DFT results

1. subsurface interstitial O under the Ru(10-10) surface, the most weakly bound atom of an adsorbed layer of 10.1 O atoms/nm² (7 per cell), with the others left on the surface, most stable site 2.15 to 4.3 Å deep: r²SCAN+rVV10 on rescaled rev-vdW-DF2 geometries (remark: the same calculation in rev-vdW-DF2 missed its lab check on pure metals; metastable, as a structure with another adatom moved lies lower) relative energy vs. surface O 3.12 eV